First-principles data

Q: What does PBEsol give for AgCuHf4 (No. 123)?
A: The lowest zone-center optical phonon frequency (negative if imaginary) is 56.69 cm^-1, the phonon resistivity ρph perpendicular to c at T = 300 K is 34.94 uOhm cm, the phonon contribution to the c-axis resistivity at 300 K is 43.27 uOhm cm, the electron-phonon interaction constant lambda is 0.349 and the electron MFP at 300 K is 6.574 nm.

Task: estimate the LDA result for AlGa2PSb2 (No. 119).
Answer: lowest zone-center optical phonon frequency (negative if imaginary) 59.82 cm^-1